Calculated properties

Calculations on ordered Cs₀.₅K₁.₅H₂SSe [P1] with DFT-PBEsol yield a reciprocal of the direction-averaged inverse hole effective mass of 0.930 m0, a median energy of optical transitions of 7.390 eV and an enthalpy of mixing ΔH_mix from the P1̄ end members Cs₂H₂SSe and K₂H₂SSe of 13.30 meV atom⁻¹.
Calculations on ordered AgTa₀.₅Nb₀.₅O₃ [P4/mmm] with MS1 (remark: doubtful: it includes the strain energy of another functional's geometry) yield an enthalpy of mixing ΔH_mix from the Pm3̄m end members AgTaO₃ and AgNbO₃ of 0.129 meV atom⁻¹.